Simulation summary

- Ag2Cu7 (#139), (110) surface plane, slab thickness = 7.7 Å: r2SCAN+SOC (remark: doubtful: it includes the strain energy of another functional's geometry) surface energy γ 1.4 J/m^2
- IrNi5 (#38), (010) surface plane, slab thickness = 5.1 Å: r²SCAN surface energy γ 2.5 J/m^2
- pyrite-type lead dioxide (#205), (110) surface plane, slab thickness = 3.8 Å: LDA (remark: doubtful: it includes the strain energy of another functional's geometry) surface energy γ 0.9 J/m^2
- MgZnS2 (Pnma), (010) surface, 3.7 Å film: HSE06 (remark: doubtful: the cells may differ in a second way, such as a distortion that only some of them made, so their differences needn't come from the stated change) surface energy γ 0.4 J/m^2
- CuFe2S3 (#62), (010) surface plane, slab thickness = 4.8 Å: PBEsol surface energy γ 0.9 J/m^2
- RhNi2Te6 (#162), (10-10) surface plane, slab thickness = 17.5 Å: PET-OMat-S (machine-learned potential) surface energy γ 0.6 J/m^2
- Y6MoSb2 (#189), (10-10) surface plane, slab thickness = 21.0 Å: PET-MAD-S 1.6 (machine-learned potential) surface energy γ 0.9 J/m^2
- ordered CdS0.4Se0.6 (#160), (11-20) surface plane, slab thickness = 6.3 Å: PET-MAD-S 1.6+D3(BJ) (machine-learned potential) surface energy γ 0.5 J/m^2
- RhPt8Pd2 (#12), (100) surface plane, slab thickness = 20.3 Å: HSE12s (remark: doubtful: it includes the strain energy of another functional's geometry) surface energy γ 1.7 J/m^2
- BaSrIn (#216), (110) surface plane, slab thickness = 11.5 Å: r2SCAN+SOC (remark: doubtful: it includes the strain energy of another functional's geometry) surface energy γ 0.4 J/m^2
- La2NiTiO6 (P21/c), (010) surface, 5.5 Å film: r2SCAN+rVV10 surface energy γ 1.4 J/m^2
- Ta4Co5 (#139), (100) surface plane, slab thickness = 12.0 Å: WC (remark: doubtful: it includes the strain energy of another functional's geometry) surface energy γ 3.6 J/m^2
- TaNb2CrN2 (#129), (100) surface plane, slab thickness = 9.2 Å: PBEsol surface energy γ 2.9 J/m^2
- V2Sn (#139), (110) surface plane, slab thickness = 11.4 Å: PBEsol surface energy γ 1.6 J/m^2
- ordered CaIrGa0.5Al0.5 (#15), (001) surface plane, slab thickness = 6.2 Å: PBEsol surface energy γ 1.2 J/m^2
- NaTaN2 (#122), (110) surface plane, slab thickness = 11.3 Å: r2SCAN+D3(BJ)-ATM surface energy γ 2.1 J/m^2
- Ge2Si2C (#44), (100) surface plane, slab thickness = 7.1 Å: AM05 (remark: doubtful: it includes the strain energy of another functional's geometry) surface energy γ 1.1 J/m^2
- Cd2HgTe3 (#44), (010) surface plane, slab thickness = 20.7 Å: LDA (remark: doubtful: it includes the strain energy of another functional's geometry) surface energy γ 0.3 J/m^2
- SrN6 (#70), (010) surface plane, slab thickness = 8.6 Å: HSE06 surface energy γ 0.3 J/m^2
- sodium bismuthide (#165), (10-10) surface plane, slab thickness = 13.5 Å: r2SCAN+D4 surface energy γ 0.4 J/m^2
- Ga5P3As2 (C2), (100) surface, 8.7 Å film: r²SCAN surface energy γ 1.2 J/m^2
- Sc3CP (#63), (110) surface plane, slab thickness = 10.0 Å: HSE03 (remark: doubtful: it includes the strain energy of another functional's geometry) surface energy γ 1.7 J/m^2
- Hf3TaNb2C6 (C2/m), (010) surface, 9.6 Å film: PET-MAD-S 1.6 (machine-learned potential) surface energy γ 3.6 J/m^2
- Au2SnBi (Pmmn), (100) surface, 6.6 Å film: PBEsol surface energy γ 0.7 J/m^2